Crystal; Symmetry; Method; Computed energy gap [eV]
hexagonal LaH2F; P6/mmm; HSE06@PBE; 3.25